Relaxed structures from a DFT study of interstitial Cu at the threading screw (c-type) dislocation in GaN (P63mc)

They can include metastable forms and reference structures, such as a clean host or a free molecule. Learned potentials proposed many of the starting structures, and made any amorphous part.

The defect in the dipole's cell (CuGa336N336, charge -2, net moment 0.2 μB), relaxed in r2SCAN:
673
Lattice="17.5781 -19.2567 2.5678 20.6375 19.2567 -2.5087 0 0 10.3674" pbc="T T T"
N 16.974 10.52 -1.357
N 15.391 13.278 -1.43
N 23.316 10.565 -1.292
N 24.895 13.34 -1.28
N 20.151 10.538 -1.248
N 18.569 13.285 -1.213
N 21.729 13.319 -1.162
N 20.129 16.074 -0.959
N 23.294 16.096 -0.988
Ga 13.752 8.688 -0.935
Ga 26.509 8.759 -0.851
Ga 15.35 11.438 -0.827
Ga 15.347 5.943 -0.666
Ga 24.921 5.993 -0.65
Ga 16.945 8.692 -0.695
Ga 23.329 8.729 -0.652
Ga 24.92 11.49 -0.715
Ga 20.141 8.706 -0.598
Ga 18.545 11.44 -0.633
Ga 21.733 11.467 -0.595
Ga 16.953 14.176 -0.612
Ga 18.546 5.957 -0.511
Ga 21.738 5.972 -0.504
Ga 20.132 14.204 -0.471
Ga 23.32 14.227 -0.505
Ga 16.958 3.21 -0.328
Ga 20.151 3.221 -0.276
Ga 23.335 3.238 -0.337
Ga 18.524 16.944 -0.263
N 4.241 3.238 -0.246
Ga 21.704 16.965 -0.228
Ga 12.198 0.466 0.027
Ga 15.387 0.469 -0.004
Ga 18.574 0.471 0.005
Ga 21.749 0.48 0.008
N 7.485 3.226 0.055
N 9.259 0.387 0.238
Ga 2.627 2.288 0.24
N 32.862 3.26 0.152
Ga 17.011 -2.279 0.329
Ga 23.385 -2.267 0.361
Ga 5.821 2.286 0.356
Ga 34.478 2.264 0.433
Ga 13.828 -2.276 0.493
N 9.047 5.94 0.493
Ga 26.563 -2.256 0.559
N 31.245 5.984 0.557
Ga 31.281 2.232 0.707
N 10.617 8.683 0.677
Ga 24.978 -5.03 0.755
N 8.946 -3.134 0.79
N 10.734 3.21 0.797
N 29.612 3.226 0.761
N 29.661 8.745 0.784
N 7.429 -5.908 0.939
Ga 12.245 -5.008 0.928
Ga 10.634 -2.233 0.95
Ga 9.046 2.383 0.863
Ga 7.389 5.025 0.868
Ga 32.889 5.044 0.944
N 12.223 5.933 0.96
N 28.072 5.979 1
N 13.795 8.678 1.02
Ga 28.143 -5.044 1.132
N 31.412 -3.197 1.067
Ga 8.982 7.766 1.138
N 26.486 8.742 1.103
N 15.396 11.412 1.125
Ga 10.652 -7.749 1.174
N 24.901 11.502 1.24
N 5.811 -3.156 1.325
N 15.376 5.91 1.291
N 24.913 5.953 1.306
N 16.97 8.67 1.259
N 23.32 8.718 1.302
N 18.571 11.425 1.319
N 17.015 14.138 1.338
Ga 29.743 -7.804 1.414
Ga 9.063 -4.97 1.382
Ga 29.718 -2.295 1.4
N 13.806 3.13 1.435
N 26.521 3.164 1.37
Ga 10.581 5.018 1.381
Ga 29.723 5.031 1.407
N 18.559 5.924 1.444
N 20.149 8.689 1.355
N 21.733 11.473 1.359
N 23.312 14.254 1.45
Ga 7.476 -7.752 1.526
N 34.567 -3.218 1.457
N 21.739 5.94 1.451
Ga 12.164 7.774 1.521
N 20.149 14.224 1.483
Ga 31.335 -5.051 1.636
N 28.233 0.338 1.633
N 16.979 3.16 1.629
N 23.345 3.179 1.62
Ga 28.117 7.817 1.596
Ga 13.758 10.518 1.62
N 7.16 -0.367 1.671
N 20.162 3.174 1.68
Ga 26.524 10.575 1.742
N 18.562 16.978 1.694
N 21.72 17.003 1.727
Ga 5.875 -5.021 1.798
N 4.162 -0.387 1.812
N 32.96 -0.445 1.838
Ga 15.35 7.771 1.826
Ga 15.373 13.233 1.797
Ga 7.396 -2.247 1.899
N 1.028 -0.409 1.855
N 36.091 -0.423 1.907
N 24.967 0.407 1.93
Ga 28.181 2.284 1.866
Ga 13.753 5.019 1.861
Ga 26.543 5.046 1.853
Ga 24.937 7.808 1.873
Ga 16.956 10.51 1.874
Ga 23.339 10.557 1.938
Ga 24.93 13.324 1.948
N 29.501 -0.38 1.954
N 12.251 0.281 1.984
N 15.416 0.392 1.952
N 18.592 0.416 1.961
N 21.775 0.422 1.965
Ga 18.55 7.78 1.992
Ga 21.748 7.794 2.009
Ga 20.154 10.525 1.985
Ga 18.57 13.24 2.023
Ga 32.951 -2.356 2.076
Ga 12.232 2.216 2.054
Ga 16.954 5.035 2.093
Ga 23.349 5.053 2.097
Ga 21.741 13.296 2.068
Ga 4.247 -2.275 2.194
N 2.612 2.353 2.197
Ga 20.153 5.045 2.165
Ga 23.323 16.059 2.24
N 15.406 -16.018 2.337
N 18.608 -16.02 2.265
N 17.019 -2.335 2.283
N 20.207 -2.327 2.257
N 23.403 -2.33 2.32
Ga 8.805 0.348 2.314
Ga 15.385 2.286 2.317
Ga 24.962 2.307 2.282
N 5.796 2.381 2.305
Ga 20.138 16.034 2.269
N 13.84 -2.36 2.444
Ga 18.571 2.298 2.396
Ga 21.763 2.305 2.395
N 34.445 2.341 2.397
N 17.002 -13.282 2.531
N 20.207 -13.286 2.521
N 18.614 -5.068 2.489
N 21.805 -5.068 2.524
N 26.621 -2.385 2.536
N 18.607 -10.546 2.621
N 17.014 -7.805 2.646
N 20.21 -7.808 2.619
N 15.422 -5.075 2.598
Ga 31.355 0.37 2.582
Ga 2.599 0.463 2.595
Ga 5.715 0.477 2.59
N 13.807 -13.262 2.717
N 23.417 -13.299 2.69
N 21.809 -10.553 2.685
N 15.411 -10.535 2.717
N 23.405 -7.815 2.744
N 24.994 -5.076 2.711
Ga 17.008 -0.451 2.703
Ga 26.558 -0.463 2.687
Ga 20.186 -0.445 2.699
Ga 23.371 -0.438 2.715
Ga 34.503 0.435 2.663
Ga 37.658 0.451 2.668
Ga 17.014 -16.973 2.818
N 13.816 -7.803 2.822
Ga 13.847 -0.458 2.762
N 8.956 2.271 2.82
N 31.244 2.265 2.783
N 7.417 5.058 2.822
N 25.006 -10.573 2.905
N 12.234 -5.082 2.88
N 10.679 -2.418 2.909
N 32.841 5.066 2.892
N 12.206 -10.52 2.958
N 26.583 -7.849 3.008
Ga 18.617 -3.198 2.98
Ga 21.798 -3.194 3.003
Ga 4.194 3.211 2.982
Ga 18.603 -14.222 3.078
N 10.612 -7.758 3.13
N 28.158 -5.175 3.083
Ga 15.446 -3.205 3.077
Ga 10.718 -0.53 3.115
N 9.027 7.76 3.095
Ga 15.42 -14.223 3.168
Ga 21.787 -14.225 3.152
Ga 20.197 -11.469 3.249
Ga 17.03 -5.954 3.216
Ga 20.206 -5.953 3.182
Ga 24.98 -3.188 3.155
Ga 17.016 -11.467 3.263
Ga 18.613 -8.711 3.268
Ga 21.791 -8.715 3.321
Ga 23.379 -5.956 3.295
N 9.011 -4.983 3.343
N 29.824 -2.707 3.308
Ga 7.371 3.177 3.269
Ga 32.834 3.17 3.32
N 10.627 4.971 3.342
Ga 13.835 -11.45 3.435
Ga 23.376 -11.481 3.4
Ga 15.434 -8.707 3.368
N 29.784 -7.833 3.369
Ga 13.855 -5.963 3.405
Ga 12.303 -3.231 3.379
N 29.655 5.002 3.367
Ga 24.959 -8.739 3.524
N 7.435 -7.744 3.482
N 12.206 7.745 3.479
N 28.075 7.801 3.548
Ga 12.242 -8.69 3.606
Ga 26.522 -6.011 3.575
N 31.416 -5.132 3.582
Ga 28.105 -3.358 3.627
N 13.793 10.514 3.576
Ga 10.655 -11.453 3.739
Ga 8.978 5.919 3.718
N 26.49 10.572 3.696
Ga 28.146 -8.735 3.844
Ga 10.656 -5.922 3.75
N 5.845 -4.974 3.756
N 28 2.242 3.832
N 13.8 4.982 3.818
N 26.476 5.036 3.807
Ga 31.288 5.951 3.786
N 15.382 7.755 3.782
N 24.904 7.801 3.826
N 16.972 10.523 3.828
N 15.384 13.284 3.752
Ga 9.066 -8.682 3.937
N 7.427 -2.167 3.857
Ga 29.525 -0.936 3.862
N 18.56 7.772 3.945
Ga 10.572 8.687 3.905
N 20.149 10.54 3.937
N 23.319 10.56 3.891
N 24.897 13.333 3.903
Ga 29.746 -5.998 3.984
Ga 9.08 -3.156 3.994
N 33.079 -2.475 4.001
N 12.246 2.176 3.998
Ga 10.566 3.137 3.993
Ga 29.693 3.157 4.033
N 16.973 5.008 4.047
N 23.317 5.036 4.049
N 21.735 7.788 3.961
Ga 29.704 8.731 4.011
N 18.558 13.293 3.977
N 21.727 13.319 4.022
N 4.254 -2.229 4.149
N 20.148 5.024 4.117
Ga 7.479 -5.92 4.167
N 24.889 2.276 4.233
Ga 12.155 5.925 4.187
Ga 28.12 5.966 4.213
Ga 13.752 8.689 4.249
N 20.118 16.079 4.224
N 23.291 16.095 4.196
Ga 31.369 -3.314 4.303
N 31.309 -0.399 4.33
N 15.389 2.245 4.27
N 21.736 2.273 4.348
Ga 26.524 8.734 4.327
N 18.566 2.264 4.35
Ga 15.347 11.442 4.355
N 2.64 0.503 4.548
N 5.844 0.536 4.522
Ga 15.347 5.943 4.518
Ga 24.934 5.982 4.533
Ga 16.944 8.694 4.489
Ga 23.335 8.725 4.532
Ga 24.926 11.481 4.467
Ga 5.895 -3.17 4.551
N 26.365 -0.515 4.643
N 34.496 0.482 4.611
N 37.673 0.494 4.623
Ga 26.527 3.245 4.597
Ga 20.142 8.707 4.587
Ga 18.541 11.444 4.553
Ga 21.734 11.466 4.589
Ga 16.937 14.186 4.584
Ga 34.588 -3.342 4.712
N 13.778 -0.507 4.717
N 16.979 -0.489 4.657
N 20.158 -0.484 4.653
N 23.306 -0.485 4.667
Ga 13.746 3.196 4.658
Ga 18.547 5.957 4.673
Ga 21.742 5.971 4.68
Ga 20.127 14.209 4.713
Ga 23.32 14.224 4.679
N 17 -16.915 4.777
Ga 27.983 0.491 4.828
Ga 23.338 3.237 4.845
N 18.599 -3.226 4.935
Ga 33.051 -0.733 4.929
Ga 7.502 -0.402 4.909
N 4.237 3.24 4.939
Ga 16.958 3.21 4.856
Ga 20.152 3.221 4.907
Ga 18.507 16.956 4.916
N 18.598 -14.174 5.032
N 15.395 -3.228 5.033
N 21.799 -3.228 4.96
Ga 4.253 -0.446 5.046
Ga 21.698 16.966 4.957
N 15.401 -14.181 5.124
N 21.794 -14.168 5.106
N 20.208 -5.967 5.136
N 24.999 -3.237 5.116
Ga 1.052 -0.46 5.085
Ga 36.086 -0.475 5.137
N 10.461 -0.404 5.096
N 17.003 -11.44 5.216
N 20.203 -11.44 5.202
N 18.607 -8.703 5.221
N 17.006 -5.963 5.17
Ga 12.197 0.465 5.211
Ga 15.386 0.468 5.18
Ga 18.57 0.471 5.189
Ga 21.738 0.481 5.193
Ga 24.878 0.506 5.158
N 7.484 3.228 5.239
N 15.404 -8.697 5.321
N 21.808 -8.711 5.275
N 23.409 -5.976 5.251
N 12.167 -3.198 5.342
N 32.792 3.329 5.301
N 23.403 -11.457 5.354
N 13.802 -11.436 5.388
N 13.797 -5.954 5.361
N 9.258 0.387 5.421
Ga 2.62 2.289 5.424
Ga 18.592 -16.051 5.494
N 25.004 -8.735 5.48
N 26.598 -5.992 5.534
Ga 17.009 -2.28 5.513
Ga 20.195 -2.278 5.485
Ga 23.378 -2.269 5.547
Ga 5.819 2.287 5.54
Ga 15.404 -16.064 5.573
N 12.2 -8.69 5.562
N 28.202 -3.236 5.593
Ga 34.397 2.287 5.618
N 10.608 -11.454 5.697
N 10.591 -5.923 5.71
Ga 18.612 -5.032 5.719
Ga 13.826 -2.277 5.676
Ga 26.55 -2.254 5.747
N 9.048 5.946 5.677
N 31.222 6.023 5.745
Ga 17.006 -13.302 5.76
Ga 20.188 -13.298 5.751
N 28.194 -8.744 5.802
Ga 20.203 -7.789 5.85
Ga 15.428 -5.031 5.829
Ga 21.796 -5.032 5.754
Ga 13.827 -13.299 5.935
Ga 23.372 -13.308 5.918
Ga 15.424 -10.539 5.945
Ga 18.605 -10.544 5.852
Ga 21.789 -10.548 5.915
N 9.021 -8.687 5.893
Ga 17.02 -7.785 5.877
N 29.784 -5.979 5.944
Ga 24.972 -5.032 5.941
Ga 30.787 0.466 5.892
N 10.619 8.696 5.862
Ga 23.386 -7.795 5.974
N 8.945 -3.138 5.974
Ga 9.046 2.385 6.048
N 10.733 3.213 5.981
N 29.456 3.41 5.975
N 29.65 8.766 5.967
Ga 24.973 -10.566 6.136
Ga 13.834 -7.78 6.053
N 7.43 -5.916 6.122
Ga 12.244 -5.012 6.112
Ga 10.633 -2.235 6.133
Ga 7.39 5.028 6.052
Ga 32.893 5.108 6.119
N 12.223 5.938 6.143
Ga 12.239 -10.533 6.183
Ga 26.56 -7.808 6.243
N 31.349 -3.189 6.246
N 28.003 6.058 6.162
N 13.794 8.689 6.204
Ga 28.134 -5.042 6.327
Ga 31.209 2.651 6.297
Ga 8.985 7.773 6.322
N 26.461 8.772 6.28
N 15.392 11.435 6.309
Ga 10.651 -7.757 6.356
N 16.967 8.68 6.442
N 24.89 11.513 6.421
N 5.81 -3.159 6.509
N 15.375 5.914 6.474
N 24.892 5.969 6.487
N 20.141 8.7 6.539
N 23.31 8.727 6.485
N 18.557 11.452 6.505
N 21.725 11.479 6.542
N 16.983 14.211 6.534
Ga 29.738 -7.806 6.597
Ga 9.063 -4.974 6.566
N 13.805 3.133 6.618
N 26.471 3.194 6.551
Ga 10.582 5.021 6.565
Ga 29.646 5.175 6.619
N 18.555 5.929 6.627
N 21.73 5.947 6.634
N 23.306 14.258 6.633
Ga 7.478 -7.76 6.709
N 34.527 -3.204 6.668
Ga 29.673 -2.308 6.657
Ga 12.165 7.78 6.704
N 20.142 14.232 6.665
Ga 31.326 -5.047 6.803
N 28.129 0.368 6.792
N 16.977 3.162 6.812
N 23.328 3.186 6.802
Ga 28.088 7.867 6.781
Ga 13.758 10.53 6.803
N 7.159 -0.369 6.854
N 32.898 -0.43 6.886
N 20.156 3.177 6.863
Ga 26.513 10.594 6.926
N 18.562 16.994 6.868
N 21.715 17.003 6.911
Ga 5.875 -5.024 6.982
N 1.018 -0.408 7.04
N 4.159 -0.388 6.995
N 29.412 -0.353 7.01
Ga 13.752 5.022 7.044
Ga 26.521 5.074 7.04
Ga 15.348 7.776 7.01
Ga 15.365 13.257 6.986
Ga 7.395 -2.249 7.082
N 36.061 -0.406 7.093
N 15.416 0.393 7.136
N 18.59 0.417 7.145
N 21.771 0.425 7.15
N 24.961 0.419 7.12
Ga 28.125 2.336 7.069
Ga 24.926 7.821 7.056
Ga 16.95 10.522 7.058
Ga 23.332 10.564 7.121
Ga 24.924 13.33 7.132
N 12.251 0.283 7.168
Ga 12.231 2.218 7.237
Ga 18.546 7.786 7.175
Ga 21.74 7.802 7.192
Ga 20.143 10.54 7.167
Ga 18.547 13.277 7.204
Ga 32.891 -2.294 7.275
Ga 16.952 5.038 7.277
Ga 20.148 5.048 7.348
Ga 23.338 5.06 7.28
Ga 21.733 13.301 7.251
N 18.596 -16.022 7.45
Ga 4.245 -2.276 7.378
N 20.21 -2.326 7.441
N 2.61 2.352 7.38
Ga 23.32 16.061 7.423
N 15.371 -16.029 7.531
N 17.02 -2.334 7.467
N 23.411 -2.326 7.506
Ga 8.804 0.348 7.497
Ga 15.384 2.288 7.5
Ga 24.941 2.319 7.468
N 5.795 2.38 7.489
Ga 20.128 16.039 7.452
N 13.84 -2.359 7.628
Ga 18.568 2.299 7.58
Ga 21.755 2.308 7.579
N 34.419 2.373 7.578
N 16.998 -13.285 7.715
N 20.206 -13.286 7.705
N 18.617 -5.067 7.672
N 21.812 -5.066 7.708
N 26.643 -2.346 7.727
N 18.608 -10.546 7.805
N 17.017 -7.802 7.829
N 20.213 -7.807 7.803
N 15.423 -5.073 7.781
Ga 34.443 0.442 7.843
Ga 2.594 0.462 7.778
Ga 5.713 0.475 7.773
N 23.419 -13.294 7.874
N 13.811 -13.239 7.888
N 15.414 -10.528 7.897
N 21.812 -10.55 7.869
N 23.411 -7.807 7.928
N 25.009 -5.06 7.895
Ga 13.847 -0.456 7.945
Ga 17.007 -0.45 7.887
Ga 20.185 -0.445 7.883
Ga 23.37 -0.434 7.899
Ga 26.561 -0.435 7.895
Ga 37.644 0.454 7.853
Ga 16.995 -16.973 8.003
N 13.818 -7.799 8.005
N 8.956 2.271 8.003
N 7.418 5.058 8.005
N 25.012 -10.558 8.091
N 12.206 -10.507 8.139
N 12.235 -5.079 8.063
N 10.679 -2.417 8.093
Cu 31.83 0.794 8.072
N 32.877 5.174 8.073
N 26.602 -7.807 8.197
Ga 18.619 -3.197 8.164
Ga 21.805 -3.192 8.187
N 31.183 2.708 8.193
Ga 4.194 3.21 8.165
Ga 15.41 -14.221 8.349
Ga 18.601 -14.222 8.261
Ga 21.787 -14.223 8.336
N 10.611 -7.751 8.313
N 28.207 -5.056 8.286
Ga 15.447 -3.203 8.261
Ga 25.005 -3.174 8.337
Ga 10.717 -0.529 8.298
N 9.029 7.761 8.279
Ga 17.016 -11.467 8.446
Ga 20.199 -11.468 8.433
Ga 17.032 -5.952 8.399
Ga 20.21 -5.951 8.365
Ga 18.615 -8.71 8.452
Ga 21.796 -8.71 8.505
Ga 23.392 -5.948 8.479
N 9.01 -4.98 8.526
Ga 7.371 3.177 8.452
N 10.627 4.972 8.525
Ga 23.381 -11.473 8.583
Ga 13.84 -11.432 8.616
Ga 15.437 -8.701 8.55
N 29.787 -7.806 8.554
Ga 13.857 -5.959 8.588
Ga 12.304 -3.229 8.562
N 29.94 -2.407 8.614
Ga 32.904 3.314 8.58
N 29.595 5.16 8.567
Ga 24.974 -8.717 8.707
N 7.429 -7.735 8.666
N 12.207 7.745 8.662
N 28.052 7.855 8.737
Ga 12.243 -8.68 8.789
Ga 26.564 -5.953 8.755
N 31.418 -5.078 8.758
Ga 28.215 -3.206 8.84
N 13.796 10.514 8.759
Ga 10.651 -11.419 8.926
Ga 10.656 -5.916 8.934
N 5.842 -4.971 8.94
Ga 8.978 5.919 8.901
N 26.482 10.592 8.881
Ga 28.153 -8.72 9.028
N 7.427 -2.166 9.041
Ga 29.893 -0.49 9.035
N 27.985 2.304 9.008
N 13.8 4.982 9.001
N 26.462 5.066 8.996
Ga 31.29 5.992 8.966
N 15.382 7.755 8.965
N 24.896 7.814 9.011
Ga 9.062 -8.666 9.122
N 18.56 7.771 9.128
N 21.732 7.789 9.144
Ga 10.573 8.689 9.089
Ga 29.757 -5.967 9.169
Ga 9.08 -3.154 9.178
N 33.006 -2.248 9.226
N 12.246 2.176 9.181
Ga 10.567 3.137 9.177
Ga 29.634 3.313 9.179
N 16.973 5.008 9.231
N 23.31 5.038 9.233
Ga 29.7 8.75 9.195
N 4.253 -2.229 9.333
N 20.146 5.023 9.301
Ga 7.477 -5.914 9.351
N 24.885 2.283 9.421
Ga 12.155 5.925 9.371
Ga 28.085 6.032 9.414
Ga 31.399 -3.277 9.503
N 15.39 2.246 9.454
N 18.566 2.264 9.534
N 21.736 2.274 9.533
Ga 5.894 -3.168 9.734
N 2.644 0.503 9.73
N 5.845 0.535 9.705
N 16.982 -0.488 9.841
N 20.164 -0.482 9.837
N 34.526 0.494 9.812
N 37.683 0.496 9.806
Ga 13.747 3.196 9.841
Ga 26.517 3.259 9.776
Ga 34.531 -3.233 9.876
N 13.779 -0.506 9.901
N 23.324 -0.481 9.851
N 26.424 -0.49 9.856
N 16.996 -16.912 9.959
Ga 28.077 0.484 10.018
N 31.332 0.494 10.004
N 18.602 -3.223 10.118
N 21.804 -3.225 10.143
Ga 7.503 -0.401 10.093
N 18.601 -14.173 10.215
N 15.396 -3.226 10.217
Ga 32.909 -0.484 10.239
Ga 4.255 -0.447 10.229
N 15.406 -14.167 10.305
N 21.795 -14.168 10.289
N 20.211 -5.964 10.319
N 25.01 -3.231 10.297
Ga 1.056 -0.46 10.267
Ga 36.093 -0.477 10.314
N 10.462 -0.403 10.279
Ga 24.904 0.507 10.337
N 17.007 -11.435 10.399
N 20.205 -11.439 10.385
N 18.61 -8.7 10.405
N 17.009 -5.958 10.353
N 23.414 -5.972 10.434
N 23.405 -11.456 10.537
N 15.411 -8.683 10.504
N 21.811 -8.709 10.458
N 13.799 -5.948 10.544
N 12.168 -3.195 10.525
N 13.818 -11.397 10.57
Ga 15.406 -16.056 10.745
Ga 18.592 -16.051 10.676
N 12.202 -8.674 10.745
N 25.008 -8.73 10.662
N 26.609 -5.982 10.71
Ga 20.199 -2.277 10.668
N 28.235 -3.215 10.782
Ga 17.013 -13.297 10.943
Ga 20.191 -13.297 10.934
N 10.609 -11.415 10.882
N 10.591 -5.917 10.893
Ga 18.615 -5.029 10.903
Ga 21.799 -5.03 10.936
Ga 18.609 -10.541 11.035
N 28.199 -8.739 10.985
Ga 20.206 -7.787 11.033
Ga 15.43 -5.028 11.012
Ga 23.373 -13.308 11.101
Ga 13.86 -13.248 11.129
Ga 15.437 -10.52 11.132
Ga 21.791 -10.547 11.098
N 9.019 -8.67 11.077
Ga 17.026 -7.778 11.061
N 29.8 -5.973 11.126
Ga 13.838 -7.772 11.237
Ga 23.388 -7.794 11.157
Ga 24.975 -10.565 11.317
Ga 12.245 -10.515 11.369
Ga 26.563 -7.805 11.421
